Compound; Space group; Theory; Remark; ΔE_mix vs. I4/m Ba2IrCuO6 and I4/m Ba2IrCuS6 [meV atom⁻¹]
CuIrBa2S4O2; C2/m; N12; doubtful: it includes the strain energy of another functional's geometry; 46.82